DFT results

non-crystalline Ga-Zn oxide of metal composition Ga:Zn = 1:2, O atom (bonded to 4 Zn; 3.27 Å from the defect) at interstitial H (charge +1; as a hydroxyl; nearest metals Zn at 2.5 Å, Zn at 2.5 Å, Zn at 2.7 Å, Zn at 2.9 Å and Zn at 3.2 Å) | HSE06 on r²SCAN geometries (remark: such values missed their lab check; a learned potential made the glass; includes a lasting rearrangement of the glass) | electric quadrupole coupling constant C_Q of the O-17 nucleus 1.77 MHz